DFT results

## B2 Ti1 V1 (Pmc2_1, #26), at 15 GPa
r2SCAN meta-GGA results
unit cell dimension a: 2.942 Å
unit-cell edge length b: 4.369 Å
c-axis lattice parameter: 5.768 Å
ρ: 5.394 g cm⁻³
average nearest-neighbour interatomic distance: 2.002 Å
shortest bond length from B to its first coordination sphere: 1.763 Å

## Ge2 Pb3 Sn1 (I-4m2, #119), -1.5% biaxial strain in the (001) plane
r2SCAN meta-GGA results
(001) out-of-plane strain: 1.959 %

## C1 Si1 (P3m1, #156)
DFT-LDA results
me*: 0.34 m_0
lab value: C1 Si1 (α, P63mc): electron mass = 0.6 m_e (averaged effective mass)

## Ga1 In4 P6 Sc1 (Pmm2, #25)
PET-OMAD-S (machine-learned potential) results
lowest zone-center optical phonon frequency (negative if imaginary): 40.72 cm^-1

## C3 Ti2 V2 (R3m, #160), -1% biaxial strain in the (0001) plane
GFN1-xTB (tight binding) results
E_strained − E_unstrained: 1.264 meV atom⁻¹
average in-plane stress (σxx + σyy)/2 (tensile > 0): -3.277 GPa

## Sr2FeZnO6 (Fm-3m), at 9 GPa
DFT (PBEsol) results
near-Fermi-level density of states (DOS, window half-width ≈ 0.2 eV): 0.466 states/eV per atom
spin polarization near EF: -63.01 %
largest local magnetic moment (spin contribution): 2.285 μB

## Cl6 In2 La1 Tl1 (R3, #146)
HSE06 hybrid DFT results
E_f: -1.59 eV/atom

## Ga1 Pt1 Sc2 (P4/mmm, #123), on the lattice of Sc2CoGa
r2SCAN meta-GGA results
average nearest-neighbour interatomic distance: 2.810 Å
average distance from the Pt site to its 8 nearest neighbors: 2.796 Å